Computed values

HSE run on Zr4InC2S in P-6m2, (11-20) surface, 5.0 Å film finished: calculated band gap = 0.00 eV